crystal	space group	functional	remark	result
AgFe2Pd	P4/mmm	r²SCAN	the magnetic order is undecided	magnetic moment 0.76 μB/atom
BiSbSe3	R3m	r²SCAN+rVV10	-	shear modulus 21 GPa; Young's modulus 52 GPa
Ir2O6Ti	Pnnm	r²SCAN	-	volume 10.6 Å³/atom
ZnFeF5	P-1	r²SCAN+U	-	density 4.09 g/cm³
(100) Ni3O4Zn surface	Pm-3m	r²SCAN	-	surface energy 1.05 J/m2
Mg2ZnO3	R3m	r²SCAN	-	bulk modulus 132 GPa
AlBO5Si	P-1	r²SCAN+rVV10	-	volume 9.8 Å³/atom
Al2Fe	Fddd	r²SCAN	-	lead of the best altermagnetic order over the best other -35.1 meV per magnetic atom
LiAlGe2As4	I-4	HSE06	-	calculated band gap 1.32 eV
TiMo2	I4/mmm	the learned potential PET-MAD, at its own relaxed structure and not DFT's	-	volume in a learned potential, at its own relaxed structure 15.97 Å³ per atom; formation energy in a learned potential, at its own relaxed structures -0.180 eV per atom; energy above rivals in a learned potential, at its own relaxed structures -7 meV per atom
N2Nb3	R-3c	r²SCAN	-	density 8.20 g/cm³; energy above competing phases 34 meV/atom; cohesive energy 6.91 eV/atom; states at Fermi level 0.51 per eV per atom
Co2Fe6O20PV3	C2	r²SCAN+U	-	density 4.17 g/cm³; energy above competing phases 43 meV/atom
Fe3SiW2	P63/mmc	r²SCAN	-	density 12.33 g/cm³; cohesive energy 5.92 eV/atom; states at Fermi level 0.507 per eV per atom
AlFe3Li4Mn8O16	P-4m2	HSE06	-	magnetic moment 0.16 μB/atom
CoP4Sr5	Cmmm	r²SCAN	-	density 3.38 g/cm³; cohesive energy 3.75 eV/atom
NSbSc2Se3	P-3m1	diffusion Monte Carlo on cohesion (with LDA's fixed nodes, against r²SCAN+rVV10)	-	correction by diffusion Monte Carlo to the cohesive energy -0.24 eV per atom